Simulation summary

- ordered Mg0.5Zn0.5SiAs2 (space group Pc): PET-OMat-S (machine-learned potential) G_Hill 32.37 GPa, E_Hill 82.51 GPa, ν_H 0.275, speed of sound (longitudinal, polycrystalline) 5.117 km/s, polycrystalline transverse sound velocity 2.853 km/s, Debye temperature from elastic constants 331.3 K
- ordered Sn0.5Ge0.5O (space group P4/nmm), +2% strain applied along the [100] axis: LDA (remark: without LO-TO splitting) top zone-centre optical mode 544 cm^-1
- MoNiAl2 (space group P4/mmm): TM average volume per atom 13.4 Å³/atom
- KAg2SbSe3S (space group Cm): PET-MAD-S 1.6 (machine-learned potential) (remark: doubtful: it relaxed to a cell whose proportions differ from the given one's by over 8%) average volume per atom 28.1 Å³/atom